Computed values

Task: estimate the DFT-LDA result for C14H22CuN4 [P-1] (remark: doubtful).
Answer: electron effective mass m* 5.17 m_0

Q: What does rVV10 give for C5H5BO4 [P2_1/c] (remark: doubtful)?
A: The electron effective mass m* is 6.04 m_0.

Task: estimate the r2SCAN+rVV10 result for orthorhombic potassium aluminate (biaxially strained by -1.6% in the (001) plane).
Answer: electron effective mass m* 0.43 m_0

Q: What does r2SCAN meta-GGA give for Cd2Ag3LiGe2S4Se4 [C2]?
A: The electron effective mass m* is 0.15 m_0.

Task: estimate the DFT (PBEsol) result for Al2GaInO6 [Cm].
Answer: electron effective mass m* 0.28 m_0

Task: estimate the optB86b-vdW result for Al2ScGaN4 [I-4m2].
Answer: electron effective mass m* 0.32 m_0

Task: estimate the r2SCAN meta-GGA result for Mn2InYO7 [Imma].
Answer: electron effective mass m* 1.37 m_0

Task: estimate the mBJ result for Ag2SiSe3 [Cc].
Answer: electron effective mass m* 0.26 m_0

Task: estimate the r2SCAN-L result for Mg2Hg2ZnSe5 [Imm2].
Answer: electron effective mass m* 0.11 m_0

Q: What does rev-vdW-DF2 give for magnesium metagermanate [P2_1/m] (uniaxial strain ε = -3% along [010])?
A: The electron effective mass m* is 0.37 m_0.

Q: What does revTPSS give for Al2LuYO6 [P-3m1]?
A: The electron effective mass m* is 0.37 m_0.

Q: What does r2SCAN meta-GGA give for Rb2MnBr4 [Fmmm] (remark: doubtful)?
A: The electron effective mass m* is 4.39 m_0.